r²SCAN run on Pt2ZnIn2 intermetallic [P-3m1] finished: computed energy band gap = 0.0 eV
r²SCAN run on platinum bismuth antimonide Pt2Bi3Sb [P21] finished: magnetization M = 0.0 μB/atom